LAK on r²SCAN geometries run on amorphous InGaZnO4 of low density (4.75 g/cm³), O atom (neighbours Zn at 1.83 Å (which has 3 O), In at 2.16 Å (5 O), In at 2.21 Å (5 O); 3.89 Å from the defect) at an O vacancy (charge +1; the missing O was bonded to 3 In and 1 Ga; nearest metals In at 2.3 Å, Ga at 2.3 Å, In at 2.4 Å, In at 2.5 Å and In at 3.6 Å) (remark: not checked against measurements; a learned potential made the glass; this form is never the stable one in HSE06) finished: Fermi contact coupling A_iso of ¹⁷O = -33.5 MHz, oxygen-17 principal hyperfine parameter A of smallest magnitude = -20.9 MHz, ¹⁷O HFC tensor principal value of intermediate magnitude = -21.2 MHz, largest-magnitude principal value of the ¹⁷O hyperfine tensor = -58.4 MHz
ωB97M-V//r²SCAN+rVV10 run on W(CO)6 adsorbed on bare α-quartz SiO2(0001) with siloxane-bridge termination, 0.70 intact molecules per nm² (remark: not checked against measurements) finished: adsorbate binding energy Eb (more negative = stronger binding) = -0.40 eV